Calculations on tetragonal Sr10MgRu4O20 (strontium magnesium ruthenium oxide) [#87] (at 300 kelvin) with r²SCAN yield an a-axis κph within one 100 nm crystallite of 2.9 W/m-K, a κL ∥ b (within one 100 nm grain) of 2.9 W/m-K and an intragranular κ_lat along the c axis (grain size 100 nm) of 2.3 W/m-K.
Calculations on Zr3N4 [Fd-3m] (at 300 K) with r²SCAN yield a cutoff frequency for 50% of the phonon heat transport of 58 1/cm and a cutoff frequency for 90% of the phonon heat transport of 204 1/cm.
With r²SCAN+SOC, we obtain for wurtzite CdSe [P63mc] (remark: The undoped crystal's own electrons and holes change the coefficient by 10 μV/K or more up to 10¹⁸ per cm³ at 900 K, and the second set's often at heavier doping and lower temperature too. Those values hang on the gap, and on giving electrons and holes the same relaxation time. r2SCAN usually makes a gap too narrow. HSE06 gives these bands a gap of 1.45 eV) a Sa (undoped, 600 K) of -684 μV/K, a Sa (undoped, 900 K) of -454 μV/K, a Seebeck coefficient along c at zero doping and T = 600 K of -719 μV/K and a Seebeck coefficient along c at zero doping and T = 900 K of -476 μV/K.
With r²SCAN, we obtain for orthorhombic C5H9N2O8Tb [#20] a refractive index for light polarized along the a axis of 1.574, a refractive index for polarisation parallel to the b-axis of 1.612 and a refractive index for light polarized along the c axis of 1.537.
With r²SCAN+rVV10, we obtain for hexagonal aluminum monoselenide (AlSe) [#186] (at 300 kelvin) a median group velocity vg of the heat carriers in the most thermally resistive direction of 1.4 km s⁻¹ and a median phonon scattering time for heat-carrying modes in the direction of poorest heat conduction of 66 ps.
Calculations on conduction electrons in rhombohedral CoAuSe2 (cobalt gold selenide) [#166] with HSE06+SOC yield a S at carrier concentration 1e+18 cm⁻³ and T = 300 K of -553 μV/K, a S at carrier concentration 1e+19 cm⁻³ and T = 300 K of -357 μV/K, a S at carrier concentration 1e+20 cm⁻³ and T = 300 K of -171 μV/K and a S at carrier concentration 1e+21 cm⁻³ and T = 300 K of -55 μV/K.
With r²SCAN+U and HSE06, we obtain for CrZrNbO6 [P42nm] a single-crystal elastic constant C11 of 275 GPa, a single-crystal elastic constant C12 of 190 GPa, a single-crystal elastic constant C13 of 155 GPa, a single-crystal elastic constant C33 of 454 GPa, a single-crystal elastic constant C44 of 102 GPa and a single-crystal elastic constant C66 of 210 GPa.
Calculations on Ag3(SO4)F [P-43m] with r²SCAN yield a ΔHf of -1.02 eV/atom.
With r²SCAN, we obtain for tetragonal Cu2AuPS4 [#121] a centre wavenumber of the strongest Raman band of 368 1/cm, a percent area of the most intense Raman band of 48, a differential Raman cross section per unit volume of the strongest line of 24000 ×10⁻⁹ per cm per sr, a total Raman scattering efficiency S of 49000 ×10⁻⁹ per cm per sr and a ⟨ε∞⟩ of 9.71.
With r²SCAN, we obtain for C15b YMgNi4 an average on-site force constant of Y of 146 N/m, an average on-site force constant of Mg of 84 N/m and an average on-site force constant of Ni of 126 N/m.
Calculations on CaYCuTeS2 [Cmcm] (at 300 K) with r²SCAN yield an upper cut-off frequency enclosing 50% of the integrated spectral thermal conductivity κ(ω) for 100 nm grains of 53 1/cm and an upper cut-off frequency enclosing 90% of the integrated spectral thermal conductivity κ(ω) for 100 nm grains of 141 1/cm.
Calculations on orthorhombic Cu6AlGe (copper aluminum germanide) [#25] with r²SCAN yield a maximum phonon energy of 39 meV.
With r²SCAN+SOC, we obtain for hole carriers in orthorhombic BaYAgSe3 (barium yttrium silver selenide) [#63] a S at carrier concentration 1e+18 cm⁻³ and T = 600 K of 561 μV/K, a S at carrier concentration 1e+19 cm⁻³ and T = 600 K of 366 μV/K, a S at carrier concentration 1e+20 cm⁻³ and T = 600 K of 194 μV/K and a S at carrier concentration 1e+21 cm⁻³ and T = 600 K of 72 μV/K.
Calculations on tetragonal ScPd6Sb (scandium palladium antimonide) [#123] with PBEsol+SOC yield a plasma energy ħω_p of 3.0 eV, a square root of the mean-square Fermi velocity of 0.45 ×10⁶ m/s, a D(EF) including both spins of 0.27 per eV per atom, an electron–phonon coupling constant λ of 0.22, a transport EPC parameter of 0.21 and a median phonon energy weighted by α_tr²F(ω)/ω of 12 meV.
With r²SCAN+rVV10 and r²SCAN, we obtain for KAuSe [Cmcm] a frequency of the most intense IR-active phonon of 219 1/cm, an integrated molar absorption coefficient of the strongest IR band of 49.3 km/mol, a total IR intensity of 217 km/mol and a highest LO frequency of the IR-active modes of 246 1/cm.
With r²SCAN+SOC, we obtain for hole carriers in hexagonal K3ScSi2O7 [#194] a S at carrier concentration 1e+18 cm⁻³ and T = 600 K of 698 μV/K, a S at carrier concentration 1e+19 cm⁻³ and T = 600 K of 500 μV/K, a S at carrier concentration 1e+20 cm⁻³ and T = 600 K of 303 μV/K and a S at carrier concentration 1e+21 cm⁻³ and T = 600 K of 130 μV/K.
Calculations on conduction electrons in rhombohedral silver bismuth selenide [#166] with HSE06+SOC yield a maximum PF/τ at 300 K of 4.9 ×10¹⁰ W/(m K² s), a maximum PF/τ at 600 K of 17 ×10¹⁰ W/(m K² s) and a maximum PF/τ at 900 K of 40 ×10¹⁰ W/(m K² s).
With HSE06+SOC, we obtain for conduction electrons in tetragonal silver tetrafluoroaurate (AgAuF4) [#140] a S at carrier concentration 1e+18 cm⁻³ and T = 300 K of -632 μV/K, a S at carrier concentration 1e+19 cm⁻³ and T = 300 K of -435 μV/K, a S at carrier concentration 1e+20 cm⁻³ and T = 300 K of -249 μV/K and a S at carrier concentration 1e+21 cm⁻³ and T = 300 K of -110 μV/K.
With r²SCAN+SOC, we obtain for hole carriers in cubic Zn4P6N12S [#217] a maximum PF/τ at 300 K of 22 ×10¹⁰ W/(m K² s), a maximum PF/τ at 600 K of 32 ×10¹⁰ W/(m K² s) and a maximum PF/τ at 900 K of 34 ×10¹⁰ W/(m K² s).
With HSE06+SOC, we obtain for electrons in Sr3SiO5 [I4/mcm] a S at carrier concentration 1e+18 cm⁻³ and T = 600 K of -475 μV/K, a S at carrier concentration 1e+19 cm⁻³ and T = 600 K of -282 μV/K, a S at carrier concentration 1e+20 cm⁻³ and T = 600 K of -130 μV/K and a S at carrier concentration 1e+21 cm⁻³ and T = 600 K of -85 μV/K.
With r²SCAN+SOC, we obtain for conduction electrons in tetragonal ordered Ba0.5Sr0.5Nb2O6 [#123] a S at carrier concentration 1e+18 cm⁻³ and T = 600 K of -658 μV/K, a S at carrier concentration 1e+19 cm⁻³ and T = 600 K of -461 μV/K, a S at carrier concentration 1e+20 cm⁻³ and T = 600 K of -270 μV/K and a S at carrier concentration 1e+21 cm⁻³ and T = 600 K of -107 μV/K.
Calculations on cubic intermetallic YbGa [#221] with r²SCAN yield an rms vibrational amplitude of ytterbium along a single axis at T = 298 K of 0.105 Å and an rms vibrational amplitude of gallium along a single axis at T = 298 K of 0.114 Å.
With HSE06+SOC, we obtain for tetragonal CoPdP (cobalt palladium phosphide) [#129] an intrinsic carrier conc. (T = 300 K) of 7e+20 per cm³, an intrinsic carrier conc. (T = 600 K) of 7.7e+20 per cm³ and an intrinsic carrier conc. (T = 900 K) of 8.8e+20 per cm³.
Calculations on hexagonal NbMnGe (niobium manganese germanide) [#189] with r²SCAN yield a dω/dP of the highest-frequency phonon of 3.0 cm-1/GPa, a Gruneisen parameter of the highest phonon mode of 1.50, a lowest Grüneisen parameter among modes from 50 cm-1 upward of 0.8 and a modulus of volume elasticity of 152 GPa.
Calculations on hole carriers in tetragonal MgHfN2 (magnesium hafnium nitride) [#141] with r²SCAN+SOC yield a S at carrier concentration 1e+18 cm⁻³ and T = 300 K of 468 μV/K, a S at carrier concentration 1e+19 cm⁻³ and T = 300 K of 278 μV/K, a S at carrier concentration 1e+20 cm⁻³ and T = 300 K of 121 μV/K and a S at carrier concentration 1e+21 cm⁻³ and T = 300 K of 47 μV/K.
Calculations on tetragonal MnInAlS4 (manganese indium aluminum sulfide) [#82] with r²SCAN and HSE06 yield an εs of 7.8.
With r²SCAN+U, we obtain for wurtzite manganese(II) oxide (at 300 kelvin) a κph of 19 W/m-K, a lattice thermal conductivity κl in the absence of isotopic disorder of 19 W/m-K, a lattice contribution to the thermal conductivity with 100 nm grains of 12 W/m-K, a lattice contribution to the thermal diffusivity of 7.5 mm²/s, a heat capacity at constant volume (Cv) of 2.56 MJ/(m³ K) and an anharmonic phonon linewidth as a percentage of phonon frequency (weighted by heat capacity) of 1.2. As measured, MnO (manganosite, Fm-3m) has a thermal conductivity of 11.8 W/(m K) (298 K).
Calculations on tetragonal CuInSiTe4 [#82] with HSE06+SOC yield an intrinsic Seebeck coefficient at 900 K of -115 μV/K.
Calculations on hole carriers in tetragonal Ag2ZnGeSe4 [#82] with r²SCAN+SOC (remark: The undoped crystal's own electrons and holes change the coefficient by 10 μV/K or more up to 10¹⁹ per cm³ at 900 K, and the second set's often at heavier doping and lower temperature too. Those values, of which some even have their sign reversed, hang on the gap, and on giving electrons and holes the same relaxation time. r2SCAN usually makes a gap too narrow. HSE06 gives these bands a gap of 1.23 eV) yield a S at carrier concentration 1e+18 cm⁻³ and T = 900 K of -2 μV/K, a S at carrier concentration 1e+19 cm⁻³ and T = 900 K of 485 μV/K, a S at carrier concentration 1e+20 cm⁻³ and T = 900 K of 319 μV/K and a S at carrier concentration 1e+21 cm⁻³ and T = 900 K of 154 μV/K.
With r²SCAN, we obtain for orthorhombic scandium(III) selenide (Sc2Se3) [#70] a bandgap temperature coefficient dE_g/dT at 300 K of 0.01 meV/K, a ΔEg(ZPR) of -52 meV, a vibrational correction to the energy gap at 300 K including zero-point motion of -42 meV, a temperature-induced bandgap shift from 0 K to 300 K of 10 meV and a ⟨ε∞⟩ of 8.40.
With r²SCAN+SOC, we obtain for electrons in chalcopyrite CdGeAs2 [I-42d] (remark: The undoped crystal's own electrons and holes change the coefficient by 10 μV/K or more up to 10¹⁸ per cm³ at 600 K and up to 10¹⁸ at 900 K, and the second set's often at heavier doping and lower temperature too. Those values hang on the gap, and on giving electrons and holes the same relaxation time. r2SCAN usually makes a gap too narrow. HSE06 gives these bands a gap of 0.52 eV) a peak thermoelectric power factor per relaxation time at 600 K for a thermopower magnitude of 100 μV/K or more of 1.6 ×10¹⁰ W/(m K² s) and a peak thermoelectric power factor per relaxation time at 900 K for a thermopower magnitude of 100 μV/K or more of 3.4 ×10¹⁰ W/(m K² s).
With r²SCAN, we obtain for tetragonal ordered Mg0.5Cd0.5S [#115] an average on-site force constant of Mg of 109 N/m, an average on-site force constant of Cd of 97 N/m and an average on-site force constant of S of 126 N/m.